First-principles data

r²SCAN predicts that iridium at the ruthenium position (IrRu) in L12 NbRu3 (1 out of 24) has a substitution energy of -0.8 eV.
WC predicts that a neutral Nb vacancy in TiNbSi4 (C2/m) (36-atom cell) has a density of states within about 0.4 eV of the Fermi level of 0.333 states/eV per atom.
r²SCAN gives LaIr2CoAl4 (R-3m, #166) a lattice constant a of 4.171 Å and a lattice constant c of 26.94 Å.
PBEsol+DMFT gives chromium at the iron position (CrFe) in Fe4PtPd (F-43m, #216) (1 out of 16) a largest lasting moment of a d shell in the paramagnet of 2.088 μB and a largest instantaneous moment of a d shell of 2.501 μB.
HSE predicts that the (110) surface of Pd3CuIn2 (P4/mmm) (9.2 Å film) has a work function of 4.6 eV.
GGA-PBEsol gives rhodium at the niobium position (RhNb) in palmierite-type Ba3Nb2O8 (1 out of 4) a lattice constant a of 5.959 Å, a lattice constant c of 21.24 Å, a mean distance from the doped site to its 4 nearest neighbours of 1.834 Å and a change in volume per atom of -1.362 %.
In experiments on bulk GeTe (amorphous), the optical gap is 0.7 eV (amorphous). rev-vdW-DF2 gives an isolated sheet of GeTe (P212121, #19) (1 ML) a calculated band gap of 1.0 eV.
LDA gives the (100) facet of SrPdSb (I41md, #109) (9.0-Å-thick slab) a calculated band gap of 0.0 eV.
AM05 gives the (100) facet of Ba2O (P4/nmm, #129) (7.6-Å-thick slab) a density of states within about 0.2 eV of the Fermi level of 1.093 states/eV per atom.
r²SCAN gives the (001) surface of TaNb2 (I4/mmm) (9.8 Å film) a work function of 3.6 eV.
r²SCAN gives the (101) facet of Ti5Mn4Fe (P4/mmm, #123) (5.8-Å-thick slab) (remark: doubtful) a work function of 3.6 eV.
HSE gives Rb4GaI5 (I4, #79) a calculated smallest direct gap of 4.125 eV.